Compound, System, Functional, Remark, Result
MoOCl4 adsorbed on Si-terminated tetragonal MoSi2(112), -, rev-vdW-DF2, the surface itself rearranges, minimum adsorbate–surface Mo–Si distance 2.65 Å; shortest bond from adsorbate Mo to surface Mo 3.44 Å; minimum adsorbate–surface Cl–Si distance 2.17 Å; longest Mo–Cl bond in the adsorbed species 2.77 Å; intra-adsorbate Mo–O bond length 1.68 Å
MoOI2 adsorbed on Si-precovered Mo(110) with 14.3 Si atoms per nm², 1.12 nm² cell, rev-vdW-DF2, the surface itself rearranges, minimum adsorbate–surface Mo–Si distance 2.42 Å; shortest bond from adsorbate Mo to surface Mo 2.75 Å; minimum adsorbate–surface I–Si distance 2.61 Å; minimum adsorbate–surface O–Si distance 1.74 Å; longest Mo–I bond in the adsorbed species 2.98 Å; intra-adsorbate Mo–O bond length 2.23 Å
MoI3 surface species on a Mo5Si3(110) slab with silicon termination, -, rev-vdW-DF2, -, minimum adsorbate–surface Mo–Si distance 2.44 Å; shortest bond from adsorbate Mo to surface Mo 2.92 Å; minimum adsorbate–surface I–Mo distance 2.78 Å; longest Mo–I bond in the adsorbed species 2.92 Å
Mo(C6H6) surface species on a Mo3Si(110) slab with silicon termination, -, rev-vdW-DF2, -, minimum adsorbate–surface Mo–Si distance 2.59 Å; shortest bond from adsorbate Mo to surface Mo 2.63 Å; longest Mo–C bond in the adsorbed species 2.37 Å; max. C-C bond length (adsorbate) 1.43 Å